Computed values

Task: estimate the PET-MAD-S 1.6 (machine-learned potential) result for CdZnSeTe [Pmm2] (+2% biaxial strain in the (001) plane, other dimensions held).
Answer: lowest Γ-point phonon frequency excluding acoustic modes (imaginary reported as negative) 51.08 cm⁻¹

Q: What does PET-OMAD-S (machine-learned potential) give for Mg6S3Te2Se [P31m]?
A: The lowest Γ-point phonon frequency excluding acoustic modes (imaginary reported as negative) is 57.78 cm⁻¹.

Task: estimate the PET-OMat-S (machine-learned potential) result for Sc2AlBi3 intermetallic [P-6m2] (remark: doubtful: it relaxed to a cell whose proportions differ from the given one's by over 8%).
Answer: lowest Γ-point phonon frequency excluding acoustic modes (imaginary reported as negative) 41.91 cm⁻¹

Q: What does PBEsol give for ferruccite (NaBF4) [Cmcm]?
A: The lowest Γ-point phonon frequency excluding acoustic modes (imaginary reported as negative) is 41.92 cm⁻¹, the relative permittivity εr (electronic contribution, averaged over directions) is 1.781 and the long-wavelength index of refraction (isotropic average) is 1.335.
In the lab, it shows a refractive index of 1.3068 (orthorhombic, at 589 nm, greatest principal value).

Task: estimate the GFN1-xTB (tight binding) result for In4PAs3 [Pmm2] (+3.6% biaxial strain in the (001) plane, other dimensions held).
Answer: lowest Γ-point phonon frequency excluding acoustic modes (imaginary reported as negative) 38.03 cm⁻¹

Q: What does PET-OMAD-S (machine-learned potential) give for ordered InAs0.5P0.5 [P-4m2] (+2.4% biaxial strain in the (001) plane, other dimensions held)?
A: The lowest Γ-point phonon frequency excluding acoustic modes (imaginary reported as negative) is 62.20 cm⁻¹.

Q: What does PBEsol give for barium boride (BaB6) [Pm-3m]?
A: The lowest Γ-point phonon frequency excluding acoustic modes (imaginary reported as negative) is 184.8 cm⁻¹.

Task: estimate the PET-MAD-S 1.6 (machine-learned potential) result for HfZrCN [P4/mmm] (at 4.5 GPa).
Answer: lowest Γ-point phonon frequency excluding acoustic modes (imaginary reported as negative) 168.7 cm⁻¹

Q: What does r²SCAN give for rhombohedral Bi?
A: The lowest Γ-point phonon frequency excluding acoustic modes (imaginary reported as negative) is 87.72 cm⁻¹.

Q: What does MACE-MPA-0 (machine-learned potential) give for Pb2SbPO6 [Fm-3m]?
A: The lowest Γ-point phonon frequency excluding acoustic modes (imaginary reported as negative) is -131.4 cm⁻¹.

Task: estimate the PBE result for beta1-NiZn (+2% biaxial strain in the (001) plane).
Answer: lowest Γ-point phonon frequency excluding acoustic modes (imaginary reported as negative) 212.8 cm⁻¹

Q: What does SevenNet-0+D3(BJ) (machine-learned potential) give for scandium lead tantalum oxide (ScPb2TaO6) [Amm2]?
A: The lowest Γ-point phonon frequency excluding acoustic modes (imaginary reported as negative) is 43.31 cm⁻¹.